Simulation summary

We ran DFT (PBEsol) on Hf3Bi (No. 223) (at the lattice parameters of Nb3Bi) and found that its electronic density of states near the Fermi level (within about 0.2 eV) is 1.093 states/eV per atom.